First-principles data

When the reaction P=O + NH3 → P(NH2)-OH of one molecule with one P=O bond in BPSG dielectric containing three boron and two phosphorus atoms per 14 silicon atoms (represented by Si28B6P4O75) (at one 1.45 Å bond picked as typical, with the attacked P bonded to O at 1.45, O at 1.57, O at 1.57 and O at 1.60 Å, and the double bond's O to 1 P, with the molecule beside it, before it reacts) is calculated with r2SCAN+rVV10 (remark: the glass is a bond-switching model; other bonds change too), the distance from the attacked P to the double bond's O is 1.45 Å, the internuclear distance r between the attacked phosphorus and the nitrogen of the attacking molecule is 3.66 Å, the distance between the N of the molecule and the transferred H is 1.02 Å and the distance from the double bond's O to the transferred H is 3.59 Å.
When Re on Ge's site in zinc-blende GeSi in F-43m (ordered model, charge -1, no free-carrier scattering) is calculated with r2SCAN + T-matrix and Boltzmann transport (remark: this method missed its lab check on dopants that give free carriers; the real, disordered material conducts heat much less well), the κ_L at 300 K with 1 × 10¹⁷ defects/cm³ is 127 W/(m·K), the lattice component of the thermal conductivity at 300 K with 1 × 10¹⁸ defects per cm³ is 123 W/(m·K), the κ_ph (T = 300 K, n_def = 1 × 10¹⁹ cm⁻³) is 96.9 W/(m·K), the κ_L at 300 K with 1 × 10²⁰ defects/cm³ is 48.1 W/(m·K) and the lattice thermal conductivity (LTC) with 1 × 10^21 defects/cm^3 at T = 300 K is 16.3 W/(m·K).
When the surface reaction NH3(ads) + O(ads) → NH2(ads) + OH(ads) on Si-terminated PtSi(011) (lattice parameters b < a < c) is calculated with harmonic transition-state theory on optB88-vdW//rev-vdW-DF2 (remark: the same calculation in rev-vdW-DF2 missed its lab check on barriers; no saddle, as the path falls straight to the products), the base-10 logarithm of the per-site reverse rate constant in s⁻¹ at 300 °C and unit coverages is 2.7.
When an intermediate of the gas-phase ligand exchange Cu(P(CH3)3)(acac) + AlH3 → CuH(P(CH3)3) + AlH2(acac) (singlet, with both the old and the new bonds; acac: acetylacetonate) is calculated with ωB97X-D3(BJ), the d(Cu–O) for the bond broken by the reaction is 2.01 Å, the Cu–O Mayer BO (bond cleaved in the reaction) is 0.45, the d(Al–H) for the bond broken by the reaction is 1.69 Å, the Al–H Mayer BO (bond cleaved in the reaction) is 0.65, the r(Cu–H) for the bond made in the reaction is 1.72 Å and the Mayer bond order of the Cu–H bond formed in the reaction is 0.35.